{"compound": "PbAt2", "space_group": "No. 186", "method": "r2SCAN+rVV10", "crystal density [g/cc]": 7.756, "⟨dNN⟩ [Å]": 3.316, "a-axis lattice constant [Å]": 4.614, "unit-cell edge length c [Å]": 14.57, "mean distance between the lead site and the 6 closest atoms [Å]": 3.316}
{"compound": "Ti3VMo4Pd4", "space_group": "No. 25", "method": "r2SCAN", "crystal density [g/cc]": 9.112, "⟨dNN⟩ [Å]": 2.623}
{"compound": "Mn2Fe3Rh2Ni3", "space_group": "No. 123", "method": "PBEsol", "crystal density [g/cc]": 9.601, "⟨dNN⟩ [Å]": 2.488, "a-axis lattice constant [Å]": 2.544, "unit-cell edge length c [Å]": 17.62, "mean distance between the rhodium site and the 12 closest atoms [Å]": 2.564}
{"compound": "CsRbOsCl4Br2", "space_group": "No. 119", "method": "PBEsol", "crystal density [g/cc]": 4.484, "⟨dNN⟩ [Å]": 2.641, "a-axis lattice constant [Å]": 7.259, "unit-cell edge length c [Å]": 9.982, "mean distance between the osmium site and the 6 closest atoms [Å]": 2.378}
{"compound": "In4BPAs4", "space_group": "No. 44", "method": "r2SCAN", "crystal density [g/cc]": 5.428, "⟨dNN⟩ [Å]": 2.406, "a-axis lattice constant [Å]": 4.070, "unit-cell parameter b [Å]": 20.71, "unit-cell edge length c [Å]": 5.812, "mean distance between the boron site and the 4 closest atoms [Å]": 2.195}
{"compound": "Ag2ZrWO6", "space_group": "No. 146", "method": "HSE06", "crystal density [g/cc]": 6.980, "⟨dNN⟩ [Å]": 2.029, "a-axis lattice constant [Å]": 5.426, "unit-cell edge length c [Å]": 16.43, "mean distance between the zirconium site and the 6 closest atoms [Å]": 2.100}
{"compound": "Ga7P2N4Sb", "space_group": "R3m", "method": "r2SCAN", "crystal density [g/cc]": 5.320, "⟨dNN⟩ [Å]": 2.083, "a-axis lattice constant [Å]": 3.349, "unit-cell edge length c [Å]": 70.16, "mean distance between the nitrogen site and the 4 closest atoms [Å]": 2.010}
{"compound": "Ca3CdO4", "space_group": "No. 47", "method": "r2SCAN", "crystal density [g/cc]": 4.501, "⟨dNN⟩ [Å]": 2.382, "a-axis lattice constant [Å]": 3.392, "unit-cell parameter b [Å]": 4.789, "unit-cell edge length c [Å]": 6.737, "mean distance between the calcium site and the 6 closest atoms [Å]": 2.390}
{"compound": "IrCo2PtAl4", "space_group": "No. 166", "method": "r2SCAN", "crystal density [g/cc]": 9.871, "⟨dNN⟩ [Å]": 2.534, "a-axis lattice constant [Å]": 4.176, "unit-cell edge length c [Å]": 20.49, "mean distance between the platinum site and the 8 closest atoms [Å]": 2.574}
{"compound": "ordered CsBaP0.5As0.5", "space_group": "No. 99", "method": "HSE06", "crystal density [g/cc]": 4.013, "⟨dNN⟩ [Å]": 3.324, "a-axis lattice constant [Å]": 5.688, "unit-cell edge length c [Å]": 8.266, "mean distance between the barium site and the 4 closest atoms [Å]": 3.248}
{"compound": "MgZnSn2O6", "space_group": "R3", "method": "r2SCAN", "crystal density [g/cc]": 6.264, "⟨dNN⟩ [Å]": 2.022, "a-axis lattice constant [Å]": 5.259, "unit-cell edge length c [Å]": 14.05, "mean distance between the magnesium site and the 3 closest atoms [Å]": 2.022}
{"compound": "Bi3O", "space_group": "P63/mcm", "method": "PBEsol", "crystal density [g/cc]": 11.54, "⟨dNN⟩ [Å]": 2.553, "a-axis lattice constant [Å]": 6.097, "unit-cell edge length c [Å]": 5.749, "mean distance between the bismuth site and the 2 closest atoms [Å]": 2.553}
{"compound": "Ti3Sn", "space_group": "No. 221", "system": "(001) plane strained biaxially by -1.6%", "experiment": "unstrained Ti3Sn (P63/mmc): density 6 g/cm³", "method": "r2SCAN", "crystal density [g/cc]": 6.130, "⟨dNN⟩ [Å]": 2.890, "minimum distance from Ti to its nearest neighbors [Å]": 2.890, "largest Ti–ligand distance in the first coordination shell [Å]": 2.949, "lattice strain Δd/d0 of the (001) planes [%]": 2.366}
{"compound": "ordered Ga0.625Al0.375P", "space_group": "No. 160", "method": "r2SCAN", "crystal density [g/cc]": 3.457, "⟨dNN⟩ [Å]": 2.362, "a-axis lattice constant [Å]": 3.860, "unit-cell edge length c [Å]": 75.63, "mean distance between the phosphorus site and the 4 closest atoms [Å]": 2.364}
{"compound": "Ti2Nb2Cu3", "space_group": "No. 156", "method": "r2SCAN", "crystal density [g/cc]": 7.596, "⟨dNN⟩ [Å]": 2.536, "a-axis lattice constant [Å]": 4.903, "unit-cell edge length c [Å]": 4.958, "avg. 1NN shell distance (Nb site) [Å]": 2.899}
{"compound": "HfSnPt2S8", "space_group": "No. 15", "method": "r2SCAN", "crystal density [g/cc]": 6.027, "⟨dNN⟩ [Å]": 2.429, "a-axis lattice constant [Å]": 12.77, "unit-cell parameter b [Å]": 7.030, "unit-cell edge length c [Å]": 12.29, "β (conventional cell) [°]": 109.4}